First-principles data

| formula | symmetry | case | functional | remark | result |
|---|---|---|---|---|---|
| GaInPt | F4̄3m | - | r²SCAN | - | V/N 20 Å^3/atom |
| Sn₂ZnCdAs₄ | I4̄ | - | HSE06 | - | theoretical largest spacing between adjacent energy levels near the Fermi level 0.573 eV; theoretical electronic gap between occupied and empty levels 0.573 eV |
| Si₉C | I4̄ | neutral Fᵢ, 30-atom cell, Si-rich growth conditions | LDA | doubtful: it includes the strain energy of another functional's geometry | defect formation energy -2.2 eV |
| ZnGd₂O₄ | C2/m | neutral V_Zn, 28-site supercell | GGA-PBEsol | - | total spin magnetic moment of the cell 54 μ_B; largest local spin magnetic moment μ_spin 6.830 μ_B |
| HgAgRbSe₂ | C2/m | (010) surface plane, 8.8 Å thin film | GGA-PBEsol | - | surface formation energy 0.2 J m-2 |
| Ga₂Ag₇Au₂ | C2/m | (010) surface plane, 4.0 Å thin film | PET-MAD-S 1.6 (machine-learned potential) | - | surface formation energy 1.0 J m-2 |
| La4SbAs2Te | P2/m | neutral Sb vacancy, 32-atom cell | r2SCAN+D3(BJ) | - | electronic DOS in a window of about ±0.4 eV centered on the Fermi energy 0.425 states/eV per atom |
| V₄GeSiN₂ | P6̄m2 | (112̄0) surface plane, 5.9 Å thin film | HSE06 | - | theoretical energy band gap 0.0 eV |
| PtS2 | - | sheet | GGA-PBEsol | - | E_vac − E_VBM 6.4 eV |
| CuSc₅S₈ | F4̄3m | neutral V_Sc (6-fold site), 28-site supercell | PBEsol+DMFT | - | max. long-lived d moment (PM state) 0.008 μ_B; largest instantaneous d-shell magnetic moment 0.252 μ_B |
| Cu₃Sr | P6₃/mmc | (112̄0) surface plane, 10.4 Å thin film | HSE06 | - | theoretical energy band gap 0.0 eV |
| AuPtCa₄ | C2/c | - | r²SCAN | - | V/N 29 Å^3/atom |
| InMg₅ | Amm2 | (100) surface plane, 9.7 Å thin film | GGA-PBEsol | - | work function φ 3.6 eV |
| Pb₈Te | I4/mmm | (001) surface plane, 10.0 Å thin film | r²SCAN | - | surface formation energy 0.3 J m-2 |
| NaGaPH | Cmc21 | - | HSE06 | - | theoretical energy band gap 2.8 eV |
| Mg3MnSn2Br18 | P-1 | - | mBEEF | doubtful: it includes the strain energy of another functional's geometry | E_f -1.0 eV/atom |